Simulation summary

We ran r2SCAN meta-GGA on Mg2AgSn (P4/mmm) and found that its elastic constant (C11) is 76.7 GPa, its elastic constant (C12) is 46.8 GPa, its elastic constant (C13) is 51.3 GPa, its elastic constant (C33) is 59.0 GPa, its elastic constant (C44) is 12.3 GPa and its elastic constant (C66) is 21.3 GPa. When Ga2SnBi (P21/m) is calculated with r²SCAN+rVV10 (remark: elastically unstable), the elastic constant (C44) is -1.9 GPa, the elastic constant (C55) is 15.7 GPa, the elastic constant (C66) is 10.0 GPa, the elastic constant (C15) is -3.1 GPa, the elastic constant (C25) is -5.5 GPa and the elastic constant (C35) is 1.2 GPa. We ran r2SCAN meta-GGA on Sc2Pt3Zn2 (C2/m) and found that its elastic constant (C44) is 26.4 GPa, its elastic constant (C55) is 45.6 GPa, its elastic constant (C66) is 21.9 GPa, its elastic constant (C15) is -12.3 GPa, its elastic constant (C25) is -14.2 GPa and its elastic constant (C35) is -42.0 GPa. We ran r2SCAN meta-GGA on Y8C3Se4S (R-3m) and found that its elastic constant (C11) is 190 GPa, its elastic constant (C12) is 48.6 GPa, its elastic constant (C13) is 58.2 GPa, its elastic constant (C33) is 181 GPa, its elastic constant (C44) is 76.5 GPa and its elastic constant (C14) is -16.5 GPa. When iron(II) ultraphosphate (P-1) is calculated with r²SCAN+U, the elastic constant (C24) is 1.8 GPa, the elastic constant (C25) is 3.4 GPa, the elastic constant (C26) is -1.8 GPa, the elastic constant (C34) is 7.8 GPa, the elastic constant (C35) is 7.4 GPa and the elastic constant (C36) is 0.3 GPa. We ran r2SCAN meta-GGA on Ba5SrMg6 (Immm) and found that its elastic constant (C44) is 17.9 GPa, its elastic constant (C55) is 5.3 GPa and its elastic constant (C66) is 17.9 GPa. We ran r2SCAN meta-GGA on Hf8C2N3 (C2/m) and found that its elastic constant (C11) is 355 GPa, its elastic constant (C12) is 107 GPa, its elastic constant (C13) is 121 GPa, its elastic constant (C22) is 386 GPa, its elastic constant (C23) is 130 GPa and its elastic constant (C33) is 359 GPa. We ran r²SCAN+rVV10 on lanthanum diselenide (P21/c) and found that its elastic constant (C11) is 131 GPa, its elastic constant (C12) is 44.1 GPa, its elastic constant (C13) is 36.7 GPa, its elastic constant (C22) is 108 GPa, its elastic constant (C23) is 49.3 GPa and its elastic constant (C33) is 116 GPa. When AgBi3O2(PO4)2 (P1) is calculated with r2SCAN meta-GGA, the elastic constant (C24) is 10.0 GPa, the elastic constant (C25) is -1.7 GPa, the elastic constant (C26) is -14.0 GPa, the elastic constant (C34) is -4.7 GPa, the elastic constant (C35) is -15.9 GPa and the elastic constant (C36) is 17.7 GPa. When Ag3Sn (I4/mmm) is calculated with r2SCAN meta-GGA, the elastic constant (C11) is 106 GPa, the elastic constant (C12) is 77.3 GPa, the elastic constant (C13) is 78.8 GPa, the elastic constant (C33) is 104 GPa, the elastic constant (C44) is 33.7 GPa and the elastic constant (C66) is 27.1 GPa. When BiZrO4 (P-1) is calculated with r2SCAN meta-GGA, the elastic constant (C45) is -4.3 GPa, the elastic constant (C46) is 24.1 GPa and the elastic constant (C56) is 17.8 GPa. We ran r2SCAN meta-GGA on Sr(BF4)F (C2/c) (remark: elastically unstable) and found that its elastic constant (C11) is 54.8 GPa, its elastic constant (C12) is 2.9 GPa, its elastic constant (C13) is 25.5 GPa, its elastic constant (C22) is 2.9 GPa, its elastic constant (C23) is 1.8 GPa and its elastic constant (C33) is 36.5 GPa. When TaCoNi2 (P4/mmm) is calculated with r2SCAN meta-GGA, the elastic constant (C11) is 371 GPa, the elastic constant (C12) is 208 GPa, the elastic constant (C13) is 181 GPa, the elastic constant (C33) is 389 GPa, the elastic constant (C44) is 149 GPa and the elastic constant (C66) is 162 GPa. When AgPtGaO4 (Imma) is calculated with r2SCAN meta-GGA, the elastic constant (C44) is 64.8 GPa, the elastic constant (C55) is 40.7 GPa and the elastic constant (C66) is 30.1 GPa. When Ca2TiTaN4 (P2/m) is calculated with r2SCAN meta-GGA, the elastic constant (C44) is 148 GPa, the elastic constant (C55) is 146 GPa, the elastic constant (C66) is 153 GPa, the elastic constant (C15) is -12.6 GPa, the elastic constant (C25) is 12.4 GPa and the elastic constant (C35) is -0.4 GPa. When hafnium ditelluride (P63mc) is calculated with r²SCAN+rVV10, the elastic constant (C11) is 82.7 GPa, the elastic constant (C12) is 17.1 GPa, the elastic constant (C13) is 8.8 GPa, the elastic constant (C33) is 34.3 GPa and the elastic constant (C44) is 7.9 GPa. When cotunnite-type strontium hydride (Pnma) is calculated with r2SCAN meta-GGA, the elastic constant (C11) is 70.1 GPa, the elastic constant (C12) is 17.1 GPa, the elastic constant (C13) is 19.6 GPa, the elastic constant (C22) is 78.4 GPa, the elastic constant (C23) is 27.1 GPa and the elastic constant (C33) is 80.2 GPa. We ran r2SCAN meta-GGA on Sc5Mg2Ni2Rh (P4/mbm) and found that its elastic constant (C11) is 114 GPa, its elastic constant (C12) is 70.2 GPa, its elastic constant (C13) is 65.1 GPa, its elastic constant (C33) is 138 GPa, its elastic constant (C44) is 37.6 GPa and its elastic constant (C66) is 31.2 GPa. We ran r²SCAN+rVV10 on ZnIn2Te2Se2 (C2) and found that its elastic constant (C11) is 82.8 GPa, its elastic constant (C12) is 28.4 GPa, its elastic constant (C13) is 11.3 GPa, its elastic constant (C22) is 46.6 GPa, its elastic constant (C23) is 24.5 GPa and its elastic constant (C33) is 56.5 GPa. We ran r2SCAN meta-GGA on Cu3Zn7 (C2/m) and found that its elastic constant (C11) is 198 GPa, its elastic constant (C12) is 103 GPa, its elastic constant (C13) is 57.3 GPa, its elastic constant (C22) is 146 GPa, its elastic constant (C23) is 109 GPa and its elastic constant (C33) is 197 GPa. We ran r2SCAN meta-GGA on La2Ni2Al (Immm) and found that its elastic constant (C11) is 121 GPa, its elastic constant (C12) is 47.5 GPa, its elastic constant (C13) is 71.5 GPa, its elastic constant (C22) is 104 GPa, its elastic constant (C23) is 50.0 GPa and its elastic constant (C33) is 102 GPa. We ran r2SCAN meta-GGA on BaRu4B4 (P42/n) and found that its elastic constant (C16) is 13.7 GPa. We ran r²SCAN+U on CoFeAlO4 (P4122) and found that its elastic constant (C11) is 332 GPa, its elastic constant (C12) is 99.7 GPa, its elastic constant (C13) is 160 GPa, its elastic constant (C33) is 263 GPa, its elastic constant (C44) is 116 GPa and its elastic constant (C66) is 54.1 GPa. When Cs2Rb3IO6 (C2/m) is calculated with r2SCAN meta-GGA, the elastic constant (C46) is -3.3 GPa.